Compound  Symmetry  System  Method  Remark  Result  lab value
tetragonal Ru3V5  P4/mmm  +2.25% biaxial strain in the (001) plane  r2SCAN+SOC  -  average volume per atom 13.6 Å^3/atom  -
Pd5As  C2/m  -  HSE06 hybrid DFT  -  theoretical bandgap 0.00 eV  Pd5As (complex): band gap = 0 eV (a metal, no gap)
monoclinic NiHf2Si2  C2/m  -1.2% biaxial strain in the (001) plane  DFT (PBEsol)  -  theoretical bandgap 0.00 eV  -
triclinic CoMnFe10  P-1  -  HISS  doubtful: the result may owe much to the strain of another method's geometry  N(E) within ~0.4 eV of E_F 0.287 states/eV per atom; spin polarization ratio near the Fermi energy -31.64 %  -
monoclinic Sc6Se5  C2/m  -  AM05  -  N(E) within ~0.4 eV of E_F 0.582 states/eV per atom  -
Sc6Zn5Si  Cmmm  -  PET-MAD-S 1.6 (machine-learned potential)  -  K_0 78 GPa  -
Sr2PtAl  R3m  -1.2% biaxial strain in the (0001) plane  HSE06 hybrid DFT  -  N(E) within ~0.2 eV of E_F 0.659 states/eV per atom; mean Fermi speed 5.243 10⁵ m/s; E_strained − E_unstrained 2.669 meV/atom; average of the two in-plane principal stresses (tension taken as positive) -0.918 GPa  -
tetragonal ordered Zn0.25Cd0.5Hg0.25S  I-42m  -  r2SCAN meta-GGA  -  average volume per atom 24.0 Å^3/atom  -
Sc2ZrO  P63/mmc  -  DFT-LDA  -  average volume per atom 16.3 Å^3/atom  -
Ru4Pd4Ni  I4/mmm  -  AM05  -  N(E) within ~0.2 eV of E_F 1.489 states/eV per atom  -
cubic IrTi  Pm-3m  -  DFT-LDA  -  N(E) within ~0.2 eV of E_F 1.731 states/eV per atom  -
tetragonal ScYGe  I4/mmm  -  PET-OMat-S (machine-learned potential)  -  elastic modulus C44 41.33 GPa; ν_H 0.230; speed of sound (longitudinal, polycrystalline) 5.066 km/s; aggregate shear-wave velocity V_S 3.000 km/s; Θ_D (elastic) 345.8 K  -